formula  space group  system  theory  remark  result
pyridine adsorbed on amorphous SiO2 with 4.1 Si-CH3 per nm²  -  coverage 0.69 per nm², intact  r²SCAN+rVV10  not checked against measurements; one small patch, and a learned potential made the glass  adsorbate binding energy Eb (more negative = stronger binding) -0.62 eV
dissociation of adsorbed CH3NCH2 into adsorbed CH3NCH and H on Si/Ti-terminated C54 TiSi2(131) (a < b < c setting)  -  -  RPBE//rev-vdW-DF2  not checked against measurements  reaction energy relative to isolated adsorbed species, without coadsorbate interactions 0.22 eV
Ir (iridium)  No. 225  Br_i diffusion, at the highest saddle for diffusion in three dimensions, Br next to 6 Ir, host Ir displaced off the lattice sites  r²SCAN  -  Br Bader charge 0.00 e; V_Bader(Br) 12.3 Å^3
the aqueous cleavage of the Si-O bond of Si(OH)-O at a corner of the prism Si6O9, on the edge between its two triangles, whose other corners bear H (a cluster model of SiO2) by HF with H3O⁺  -  3 further explicit waters, etchant at 1 mol/L, its parts already together, an alternative to the lowest path found, associative path  r²SCAN-D4/SMD//B3LYP-D4  this method missed its lab check  Gibbs energy of activation at 25 °C taken as the largest increase from the reactants or any preceding minimum 68.8 kJ mol⁻¹
amorphous 2:1:3 indium-gallium-zinc oxide  -  O atom (bonded to 2 In, 1 Ga and 1 Zn; 3.79 Å from the defect) at interstitial H (charge -1; as a hydroxyl; nearest metals Zn at 2.4 Å, Ga at 2.5 Å, In at 2.7 Å, In at 2.7 Å and In at 2.7 Å)  HSE06 on r²SCAN geometries  such values missed their lab check; a learned potential made the glass; metals trap two of the electrons, and in HSE06 such forms are almost never as stable as charge +1; includes a lasting rearrangement of the glass  electric quadrupole coupling constant C_Q of the O-17 nucleus -1.96 MHz
wz-AlN with a cation-site Sc concentration of 25%  -  (0001) film at -1% biaxial strain, one quasi-random Al36Sc12N48 cell  r²SCAN+rVV10  not checked against measurements  a-axis length 3.188 Å; c-axis length 5.047 Å
gas-phase reaction Si(OMe)3(OiPr) → SiH(OMe)3 + Me2CO  -  -  PBE0-D3(BJ)  not checked against measurements  heat of reaction at 298 K (ΔH, negative if exothermic) 171.3 kJ mol⁻¹; reaction entropy at 298 K and 1 bar 193 J/(mol K)
gaseous TiCp(NH2)2⁻  -  triplet, anion of: diamido(cyclopentadienyl)titanium  PBE0-D3(BJ)//ωB97X-D3(BJ)  the singlet is spin-contaminated, so the true gap may differ much  electronic energy of the singlet state with respect to the triplet state 0.22 eV
polar dissociation of an isolated HfCl2(NH2) molecule to HfCl(NH2)⁺ and Cl⁻ by electron impact  -  -  PBE0-D3(BJ)//ωB97X-D3(BJ)  not checked against measurements  thermodynamic threshold energy at 0 K 8.53 eV
2×1-reconstructed Si(100) with both atoms of each dimer terminated by one H apiece  -  reaction Si-H* + Ru(EtCp)2 → Si-Ru(EtCp)* + EtCpH (Ru(EtCp)2 = bis(ethylcyclopentadienyl)ruthenium) at a full inhibitor layer of butylphosphonic acid (bound by BuPO3H2 + H* → PC4H10O3* + H2; 5.1 per nm²), less one molecule per cell,, 1.18 nm² cell, gas at 10 Pa  transition-state theory on optB88-vdW//r²SCAN+rVV10  not checked against measurements; a structure isn't fully relaxed; a surface atom is drawn up, over an unknown barrier; from a constrained structure, not a true saddle; its electronic state is in doubt; other bonds change too; with estimated vibrations  decadic logarithm of the rate coefficient in s⁻¹ for reaction out of the adsorbed state at 250 °C -50.9
fluorinated (111)-oriented slab of bixbyite In2O3 with 3.4 × 10¹⁴ fluorine atoms per cm²  -  reaction In* + 3 F* + 2 CH4(g) → In vacancy + InF(CH3)2(g) + 2 HF(g) at a top In atom (originally bonded to 3 O and 3 F), 1.78 nm² cell  HSE06-D3(BJ)//r²SCAN+rVV10  r2SCAN+rVV10 missed its lab check on which materials etch  overall reaction energy per atom removed 7.26 eV
amorphous 2:1:2 indium-gallium-zinc oxide  -  In atom (neighbours O at 2.11, 2.19, 2.20, 2.20, 2.21 and 2.62 Å; nearest metal Zn at 3.09 Å; 4.89 Å from the defect) at an O vacancy (charge +1; the missing O was bonded to 2 In and 2 Zn; nearest metals In at 2.3 Å, In at 2.3 Å, Zn at 2.7 Å, Zn at 3.1 Å and In at 3.7 Å)  LAK on r²SCAN geometries  a learned potential made the glass; it may ionize in a larger cell; this form is never the stable one in HSE06  atomic s spin population ρs in the PAW sphere 0.009 electrons; p-electron spin moment of the atom within its PAW sphere 0.002 electrons; on-site d spin population (PAW sphere) 0.000 electrons